DFT (r2SCAN) predicts that ZrTi3Si8 (Pmm2) has an atomic volume of 15 A^3/atom. DFT (r2SCAN) predicts that Ba$_{2}$Pt$_{9}$Ag$_{2}$Cd$_{6}$ (#166) has a computed bandgap of 0.0 eV.